## Mo4STe7 (P3m1)
rev-vdW-DF2 results
volume: 24.3 Å³/atom

## Ba2PbSnF8 (P4mm)
PBE+D3(BJ) results
formation energy: -3.12 eV/atom